r²SCAN+rVV10 run on non-crystalline HfO2 with 6.7 surface OH groups per square nanometer, reaction AsH3 → AsH2* + H* (with the H going to the surface's O), 1.19 nm² cell (remark: one patch of a glass that a learned potential made; other bonds change too) finished: length of the new H-O bond in the product = 1.00 Å, length of the new As-Hf bond in the product = 2.82 Å